Computed values

GGA-PBEsol predicts that an ordered Hf0.5Ti0.5CoSb(11-20) slab [R3m] (6.3 Å thick film) has a work function of 4.22 eV.